Simulation summary

1. NH-decorated oxygen vacancy close to the a-SiO2/a-InGaZnO4 interface in model 2, 2.3 Å into the amorphous InGaZnO4 from interface 1: r²SCAN (remark: one site in one model; the defect moves or rebonds away from this site; an unsure charge correction; a lower structure may be missing; not checked against measurements) binding energy (positive if bound) relative to a free NH radical (Fermi level at mid-gap of amorphous InGaZnO4) 2.09 eV, binding energy (positive if bound) relative to a free NH radical (Fermi level at the CBM of amorphous InGaZnO4) 3.60 eV